Calculated properties

amorphous In-Ga-Zn-O (In:Ga:Zn = 3:2:1), In atom (with a share of the trapped electrons; neighbours O at 2.09, 2.13 and 2.20 Å; nearest metal In at 2.93 Å; 4.35 Å from the defect) at an O vacancy holding one H (charge -1; as H on metal; the missing O was bonded to 2 In and 1 Ga; nearest metals Ga at 1.9 Å, In at 2.3 Å, In at 2.3 Å, In at 3.3 Å and In at 3.5 Å); LAK ΔSCF on r²SCAN geometries (remark: not checked against measurements; a learned potential made the glass; it may ionize in a larger cell; metals trap two of the electrons, and in HSE06 such forms are almost never as stable as charge +1; without the cell's charged background, about 0.2 eV higher per unit of positive charge); In 3d binding energy relative to the average for indium in the defect-free film -0.84 eV
low-density amorphous structure of InGaZnO4 at 5.24 grams per cubic centimetre, metal atom (of those within 4 Å) whose 1s level changes most at an O vacancy (charge +2); LAK ΔSCF on r²SCAN geometries (remark: not checked against measurements; a learned potential made the glass; without the cell's charged background, about 0.2 eV higher per unit of positive charge; some sites aren't minima in HSE06; some sites include a lasting rearrangement of the glass); site-averaged In 3d CLS (6 In sites, site BE minus mean In BE in the defect-free film) 0.60 eV; ΔEB(In 3d) relative to the In average in the defect-free film (minimum of 6 In sites) 0.31 eV; In 3d core-level shift (CLS) from the mean In 3d BE of the defect-free film, maximum across the 6 sites that are In 1.17 eV